First-principles data

| Formula | Space group | Case | Functional | Remark | Result | experimental value |
|---|---|---|---|---|---|---|
| BN | F-43m | - | rev-vdW-DF2 | - | G<sub>VRH</sub> 386.0 GPa; VRH-averaged elastic modulus E 864.1 GPa; energy relative to the P63/mmc phase -7.44 meV atom⁻¹ | shear modulus 405 GPa (cubic, polycrystal, 298 K, binderless sintered, grain size 2-12 um), Young's modulus 850 GPa (cubic, ceramic, 298 K) |
| trigonal NiCo<sub>3</sub>SiGe | P3m1 | - | LDA | doubtful: it includes the strain energy of another functional's geometry | ΔH<sub>f</sub> -0.40 eV per atom | - |
| rhombohedral Al<sub>2</sub>Ga<sub>2</sub>SbAs<sub>3</sub> | R3m | +3% biaxial strain in the (11-20) plane | PET-OMat-S (machine-learned potential) | - | ΔE vs. the undeformed cell 17.02 meV atom⁻¹; average in-plane normal stress (+ tensile, − compressive) 3.486 GPa | - |
| trigonal AgRbGeF<sub>6</sub> | P3m1 | +1.6% uniaxial strain along [0001] | LDA | - | calculated direct band gap 2.728 eV | - |
| alpha-Co | - | - | PBE | - | lattice parameter a 2.488 Å; unit cell dimension c 4.024 Å; calculated density 9.072 g/cm³; average nearest-neighbour interatomic distance 2.472 Å; min. Co–1NN distance 2.472 Å; maximum distance from Co to its first-shell neighbors 2.488 Å | a = 2.507, c = 4.069 Å (α, hP2, 298 K), density 8800 kg/m³ (ε, hexagonal) |
| hexagonal AgLa<sub>3</sub>SiS<sub>7</sub> | P6<sub>3</sub> | -1.5% biaxial strain in the (0001) plane | PBE | doubtful | hole eff. mass (directional harmonic avg.) 1.111 m0 | - |
| In2Ga2Se3Te | P3m1 | - | PBE+D3 | - | calculated VBM–CBM gap 0.29 eV | - |
| BiVTe4 | Pmn21 | - | PBE+D3(BJ) | - | calculated density 7.464 g/cm³; average nearest-neighbour interatomic distance 2.751 Å; lattice parameter a 3.735 Å; lattice constant b 7.603 Å; unit cell dimension c 12.07 Å; average V-site bond length (6 nearest neighbors) 2.704 Å | - |